Calculated properties

crystal & symmetry & case & method & result \\
\hline
indium antimonide-I & - & H in an interstitial position (H_i) & the study of a defect (r2SCAN, against HSE06's band edges) & ΔHf of the defect at EF = E_VBM + Eg/2 in its most favorable growth limit 1.47 eV \\
monoclinic Y2MoO6 & - & S in an interstitial position (S_i) & the study of a defect (r2SCAN, against HSE06's band edges) & ΔHf of the defect at EF = E_VBM + Eg/2 in its most favorable growth limit 2.57 eV; formation energy of the interstitial with the Fermi level at midgap, referenced to the pure element 2.36 eV \\
SnTa2O6 & C2/c & interstitial Li & the study of a defect (r2SCAN, against HSE06's band edges, with one trapped carrier's self-interaction removed) & ΔHf of the defect at EF = E_VBM + Eg/2 in its most favorable growth limit 1.07 eV; formation energy of the interstitial with the Fermi level at midgap, referenced to the pure element -1.31 eV \\
O11 Sn4 Sr4 & P1, triclinic & Cu in an interstitial position (Cu_i) & the study of a defect (r2SCAN, against HSE06's band edges) & ΔHf of the defect at EF = E_VBM + Eg/2 in its most favorable growth limit 2.51 eV; formation energy of the interstitial with the Fermi level at midgap, referenced to the pure element 2.51 eV \\